a model fitted to full electron-phonon transport (PBEsol, on bands fitted to HSE06's, with spin-orbit coupling) gives GaGeAsS [P$\bar{6}$m2] (carriers: holes) an optimal orientation-averaged p-type S²σ from a model fitted to full e-ph matrix elements of 13 μW/(cm K²).

a model fitted to full electron-phonon transport (PBEsol, on bands fitted to HSE06's, with spin-orbit coupling) predicts that BeGeN$_{2}$ [Pmc2$_{1}$] (carriers: holes) has an optimal orientation-averaged p-type S²σ from a model fitted to full e-ph matrix elements of 19 μW/(cm K²).

a model fitted to full electron-phonon transport (PBEsol, on bands fitted to HSE06's, with spin-orbit coupling) gives InTe [Pnnm] (carriers: holes) an optimal orientation-averaged p-type S²σ from a model fitted to full e-ph matrix elements of 16 μW/(cm K²).

a model fitted to full electron-phonon transport (PBEsol, on bands fitted to HSE06's, with spin-orbit coupling) gives Y$_{3}$Au$_{3}$Bi$_{4}$ [I$\bar{4}$3d] (carriers: holes) an optimal orientation-averaged p-type S²σ from a model fitted to full e-ph matrix elements of 19 μW/(cm K²).

a model fitted to full electron-phonon transport (PBEsol, on bands fitted to HSE06's) gives SiP [P4$_{2}$/m] (carriers: holes) an optimal orientation-averaged p-type S²σ from a model fitted to full e-ph matrix elements of 4.9 μW/(cm K²).

a model fitted to full electron-phonon transport (PBEsol, on bands fitted to HSE06's) gives orthorhombic V$_{2}$O$_{5}$ [Pmmn] (carriers: holes) an optimal orientation-averaged p-type S²σ from a model fitted to full e-ph matrix elements of 7.3 μW/(cm K²).

a model fitted to full electron-phonon transport (PBEsol, on bands fitted to HSE06's, with spin-orbit coupling) gives InAlSb$_{2}$ [I$\bar{4}$2d] (carriers: holes) an optimal orientation-averaged p-type S²σ from a model fitted to full e-ph matrix elements of 28 μW/(cm K²).

a model fitted to full electron-phonon transport (PBEsol, on bands fitted to HSE06's, with spin-orbit coupling) predicts that InGa4AlN6 [Pmm2] (carriers: holes) has an optimal orientation-averaged p-type S²σ from a model fitted to full e-ph matrix elements of 15 μW/(cm K²).

a model fitted to full electron-phonon transport (PBEsol, on bands fitted to HSE06's, with spin-orbit coupling) predicts that ZnBe$_{3}$Se$_{4}$ [P3m1] (carriers: holes) has an optimal orientation-averaged p-type S²σ from a model fitted to full e-ph matrix elements of 6.8 μW/(cm K²).

a model fitted to full electron-phonon transport (PBEsol, on bands fitted to HSE06's) predicts that RuSi$_{2}$ [Cmce] has an optimal orientation-averaged p-type S²σ from a model fitted to full e-ph matrix elements of 13 μW/(cm K²).

a model fitted to full electron-phonon transport (PBEsol, on bands fitted to HSE06's, with spin-orbit coupling) predicts that InGa$_{2}$Al$_{2}$Sb$_{5}$ [C2] (carriers: holes) has an optimal orientation-averaged p-type S²σ from a model fitted to full e-ph matrix elements of 31 μW/(cm K²).

a model fitted to full electron-phonon transport (PBEsol, on bands fitted to HSE06's, with spin-orbit coupling) predicts that MgBe$_{3}$Se$_{4}$ [P$\bar{4}$m2] (carriers: holes) has an optimal orientation-averaged p-type S²σ from a model fitted to full e-ph matrix elements of 6.7 μW/(cm K²).

a model fitted to full electron-phonon transport (PBEsol, on bands fitted to HSE06's, with spin-orbit coupling) gives Al$_{2}$GeTe [I$\bar{4}$2d] (carriers: holes) an optimal orientation-averaged p-type S²σ from a model fitted to full e-ph matrix elements of 12 μW/(cm K²).

a model fitted to full electron-phonon transport (PBEsol, on bands fitted to HSE06's, with spin-orbit coupling) gives Tl2O [P-3m1] (carriers: holes) an optimal orientation-averaged p-type S²σ from a model fitted to full e-ph matrix elements of 21 μW/(cm K²).

a model fitted to full electron-phonon transport (PBEsol, on bands fitted to HSE06's, with spin-orbit coupling) predicts that Bi2O2S [Pnnm] has an optimal orientation-averaged p-type S²σ from a model fitted to full e-ph matrix elements of 5.9 μW/(cm K²) and an optimized power factor S²σ for electron doping (directional mean, model calibrated on full matrix elements) of 3.3 μW/(cm K²).

a model fitted to full electron-phonon transport (PBEsol, on bands fitted to HSE06's, with spin-orbit coupling) predicts that chalcopyrite CuBSe$_{2}$ (carriers: holes) has an optimal orientation-averaged p-type S²σ from a model fitted to full e-ph matrix elements of 30 μW/(cm K²).